amorphous Ga-Zn oxide (Ga:Zn = 1:5), Zn atom (bonded to 4 O; 3.46 Å from the defect) at an O vacancy (charge +2; the missing O was bonded to 1 Ga and 3 Zn; nearest metals Zn at 2.3 Å, Zn at 2.4 Å, Zn at 2.5 Å, Ga at 3.1 Å and Zn at 3.4 Å) by HSE06 on r2SCAN geometries (remark: such values missed their lab check; a learned potential made the glass; includes a lasting rearrangement of the glass) => C_Q(⁶⁷Zn) 33.7 MHz